Computed values

LDA gives Al2Ga3P2Sb3 in I-4m2, tetragonal (under +4.5% shear between [110] and [001]) a calculated direct band gap of 0.159 eV.